Calculated properties

Task: estimate the PBEsol result for CCrMo2N2 (P-6m2).
Answer: DOS near EF (about ±0.2 eV) 0.557 states/eV per atom, G_VRH 226.9 GPa, modulus of elasticity (Hill average) 566.4 GPa, C11 680.0 GPa, C12 195.3 GPa and C13 189.9 GPa

Q: What does HSE06+D3(BJ) give for a sheet of NbMoS2Se2 (Cm) (1 layer) (remark: doubtful)?
A: The WF is 5.73 eV.

Task: estimate the r2SCAN result for Au3Cu8 (C2/m).
Answer: DOS near EF (about ±0.4 eV) 0.284 states/eV per atom

Q: What does PET-OMat-S (machine-learned potential) give for Ge2TaTiZr (Cmmm)?
A: The compression modulus is 145 GPa.

Q: What does LDA give for a neutral vacant aluminum site (site 1 of 4) in Al4In2N3P3 (P1) (24-atom cell)?
A: The DOS near EF (about ±0.4 eV) is 0.132 states/eV per atom.

Q: What does r2SCAN+D3(BJ)-ATM give for Y3CuAl5 (P-62m)?
A: The formation energy is -0.55 eV/atom.

Task: estimate the r2SCAN+SOC result for Al2MgPdPt2Zr3(110) (Amm2) (5.2 Å film) (remark: doubtful: it includes the strain energy of another functional's geometry).
Answer: surface energy 1.87 J m⁻²

Task: estimate the rSCAN result for BGa3N4 (P-43m).
Answer: computed electronic band gap 3.13 eV

Q: What does PBEsol give for a neutral vacant scandium site (site 3 of 3) in ordered ScTe0.25Se0.75 (Pmmm) (32-atom cell, from the pure elements)?
A: The E_f is 0.49 eV.

Q: What does PBEsol give for ErPtSb (F-43m)?
A: The V/N is 23.1 Å³/atom.

Task: estimate the PBEsol result for a neutral C vacancy (next to 3 Hf and 3 Mo) in Ti2Hf2MoC5 (R-3m) (40-atom cell).
Answer: DOS near EF (about ±0.4 eV) 0.242 states/eV per atom

Q: What does LAK give for GeHfO8Sn2 (Cmmm)?
A: The directionally averaged hole effective mass (harmonic mean) is 1.696 m₀.

Q: What does PBEsol give for Mg3Rh4V(110) (P4/mmm) (6.5 Å film)?
A: The surface energy is 1.91 J m⁻².

Q: What does LDA give for a silicon atom occupying a gallium lattice site in GaO2Pd (P63/mmc) (25% Si)?
A: The DOS near EF (about ±0.4 eV) is 0.295 states/eV per atom.

Q: What does r2SCAN give for a titanium atom occupying a molybdenum lattice site in MgMo2Si2 (P4/mbm) (1 in 12)?
A: The cell parameter a is 6.628 Å, the cell parameter along the c axis is 3.315 Å, the average distance from the impurity site to the 6 nearest atoms is 2.568 Å and the volumetric strain based on volume per atom is 0.434 %.

Q: What does r2SCAN give for a neutral Na vacancy (site 1 of 2) in Na2TlSbI6 (R3) (30-atom cell, from the pure elements)?
A: The E_f is 3.49 eV.